- Cu1 Ni3 O1 (Pm-3m): OFR2 density of electronic states g(E) within roughly 0.4 eV on either side of the Fermi level 1.097 states/eV per atom
- Au2 Ga2 Zn1 (P6_3/mmc), Cd dopant on an Au site, 1 out of 12: DFT (PBEsol) density of electronic states g(E) within roughly 0.4 eV on either side of the Fermi level 0.349 states/eV per atom
- TiSnPt2Se8 (P-1), Nb substituting for Pt, 1 in 4: r2SCAN+rVV10 density of electronic states g(E) within roughly 0.4 eV on either side of the Fermi level 0.212 states/eV per atom
- Ag1 C1 Ru1 Y2 (P4/mmm), Ta dopant on an Y site, 1 out of 12: mBEEF density of electronic states g(E) within roughly 0.4 eV on either side of the Fermi level 0.418 states/eV per atom
- Cu2 Sc1 Si2 (I4/mmm), Zr dopant on a Sc site, 1 out of 5: DFT (PBEsol) density of electronic states g(E) within roughly 0.4 eV on either side of the Fermi level 0.244 states/eV per atom
- B2 RuAl (Pm-3m), Zr substituting for Al, 1 in 16: AM05 density of electronic states g(E) within roughly 0.4 eV on either side of the Fermi level 0.761 states/eV per atom
- Ga8 Pt1 Y2 (P4/mmm), neutral C interstitial defect, periodic cell with 44 atoms: r2SCAN meta-GGA density of electronic states g(E) within roughly 0.4 eV on either side of the Fermi level 0.306 states/eV per atom
- Pt2 Y1 Zn1 (P4/mmm), neutral Pt vacancy defect, periodic cell with 32 atoms: optB88-vdW density of electronic states g(E) within roughly 0.4 eV on either side of the Fermi level 0.294 states/eV per atom
- Ge3 Hf1 P1 Rh6 (P-6m2), neutral Hf-on-Ge antisite, periodic cell with 33 atoms: HSE06 hybrid DFT density of electronic states g(E) within roughly 0.4 eV on either side of the Fermi level 0.317 states/eV per atom
- Al4 Ir2 Ni1 Pt1 (P4mm), neutral Al vacancy defect (next to 6 Al, 4 Ir and 4 Pt), periodic cell with 32 atoms: GAM density of electronic states g(E) within roughly 0.4 eV on either side of the Fermi level 0.347 states/eV per atom
- Sc2TiZnN (P4/mmm), neutral H interstitial, 30-atom cell: HSE06 hybrid DFT density of electronic states g(E) within roughly 0.4 eV on either side of the Fermi level 0.351 states/eV per atom
- Co1 Ga1 Ni1 Ti1 (F-43m): r2SCAN meta-GGA density of electronic states g(E) within roughly 0.4 eV on either side of the Fermi level 0.313 states/eV per atom, spin polarization ratio near the Fermi energy 34.45 %, highest spin moment of any atom 1.433 μ_B
- Cu4 Hf1 Zn1 (F-43m), Ti dopant on a Hf site, 1 out of 4: BLYP density of electronic states g(E) within roughly 0.4 eV on either side of the Fermi level 0.372 states/eV per atom
- As1 Cu3 S4 (P-43m), Ta dopant on an As site, 1 out of 4: DFT (PBEsol) (remark: doubtful: the average over energy may be far from the value at the Fermi level itself, and can even change the other way) density of electronic states g(E) within roughly 0.4 eV on either side of the Fermi level 0.392 states/eV per atom
- Ca2 Pt2 Sn1 (C2/m), In dopant on a Sn site, 1 out of 6: rMS-RPBEl density of electronic states g(E) within roughly 0.4 eV on either side of the Fermi level 0.452 states/eV per atom
- In4 Mo2 Sc1 (I4/mmm): WC density of electronic states g(E) within roughly 0.4 eV on either side of the Fermi level 0.615 states/eV per atom